Simulation summary

CoMnO₂ [R3̄m, rhombohedral] was studied in r2SCAN+U, where its shear modulus equals 71 GPa and its Young's modulus equals 187 GPa.